Computed values

| formula | symmetry | case | method | remark | result |
|---|---|---|---|---|---|
| loss of one H atom from adsorbed H$_{2}$O to the Mo(110) surface, leaving OH* and H*, at a fluorine precoverage of 10.7 atoms per nm² | - | slab cell with a surface area of 1.12 nm² | harmonic transition-state theory on RPBE//rev-vdW-DF2 | the layer has a lower arrangement that the search missed; the barrier may be too high, as the path starts above the reactants' lowest state; any barrier to entering the layer is left out | log10(reaction probability per collision from the gas) at 300 °C, site blocking by the layer ignored -7.6 |
| TaAs | I41md | free-standing 0.45 nm thick (112) film, 4 atomic layers, unlike faces with the top one Ta-terminated, 300 K, current along [11-1] | PBEsol on rescaled r²SCAN geometries | not checked against measurements | conductance per unit width in the ballistic limit (Fermi energy shifted by -0.2 eV) 3.18 G₀/nm; conductance per unit width in the ballistic limit (Fermi energy shifted by -0.1 eV) 1.34 G₀/nm; conductance per unit width in the ballistic limit (Fermi energy shifted by +0.1 eV) 1.26 G₀/nm; conductance per unit width in the ballistic limit (Fermi energy shifted by +0.2 eV) 2.33 G₀/nm |
| gaseous InMe(OH)⁻ | - | singlet, anion of: hydroxo(methyl)indium | ωB97X-D3(BJ) | - | Hirshfeld charge of the indium atom -0.10 e; methyl ligand Hirshfeld charge q(Me) -0.44 e; hydroxo ligand Hirshfeld charge q(OH) -0.46 e |
| amorphous Ga2O3 | - | O atom (bonded to 3 Ga; 3.78 Å from the defect) at interstitial H (charge +1; as a hydroxyl; nearest metals Ga at 2.4 Å, Ga at 2.5 Å, Ga at 3.0 Å, Ga at 3.3 Å and Ga at 3.4 Å) | LAK on r²SCAN geometries | such values missed their lab check; a learned potential made the glass | nuclear quadrupole coupling constant C_Q of ¹⁷O 4.12 MHz |
| SiH$_{3}$OC(CH$_{3}$)(CHC(CH$_{3}$)(O))* → acac* + SiH$_{3}$* on Co/Si-terminated CoSi(100) | - | acac: acetylacetonate | harmonic transition-state theory on r²SCAN+rVV10//rev-vdW-DF2 | the same calculation in rev-vdW-DF2 missed its lab check on barriers; it probably has a faster way to split; the slab's lower magnetic state isn't used | log10 of the reverse rate coefficient in s⁻¹ per surface site at 300 °C, for unit coverages of the reacting species 2.6; log₁₀ of the surface reaction probability per collision from the gas phase at 300 °C 0.0 |
| amorphous In-Ga-Zn oxide (In:Ga:Zn = 5:1:3) | - | In atom (bonded to 5 O; to 6 O without the defect; 2.70 Å from the defect) at interstitial H (charge -1; as a hydroxyl; nearest metals In at 2.5 Å, In at 2.6 Å, In at 2.6 Å, In at 2.7 Å and Zn at 3.4 Å) | LAK on r²SCAN geometries | such values missed their lab check, which had only other elements; a learned potential made the glass; it may ionize in a larger cell; metals trap two of the electrons, and in HSE06 such forms are almost never as stable as charge +1; includes a lasting rearrangement of the glass | nuclear quadrupole interaction constant C_Q(¹¹⁵In) 185 MHz |
| initially clean Cu(110) after adsorption of 16.7 F atoms per nm² | - | 0.72 nm² slab cell | r²SCAN+rVV10 | a rebuilt layer, which a real surface needn't reach | total number of ruptured back bonds in the cell 19 |
| amorphous Si$_{3}$N$_{4}$ with 4.3×10¹⁴ cm⁻² NH$_{2}$ and 4.3×10¹⁴ cm⁻² NH | - | reaction [C7H5O2]* + HfCl4 → Cl* + [C7H5O2]HfCl3 at a full inhibitor layer of benzoic acid (bound by PhCOOH + NH2* → C7H5O2* + NH3; 4.3 per nm²), less one molecule per cell,, 1.16 nm² supercell, gas pressure 10 Pa | transition-state theory on ωB97M-V//r²SCAN+rVV10 | not checked against measurements; its edge-sharing tetrahedra may be unusually reactive; one patch of a glass that a learned potential made; the slab has a lower form; with estimated vibrations | log k (base 10, k in s⁻¹) for the surface reaction from the adsorbed state at 250 °C -5.3 |